Calculated properties

- FeCo3 (space group Fm-3m, no. 225): r²SCAN formation energy -0.08 eV per atom
- (203)-oriented KBa3(CN2)(N3)F4 surface (space group Cmme, no. 67): r2SCAN+rVV10 semilocal ionisation energy 3.88 eV, semilocal electron affinity 0.50 eV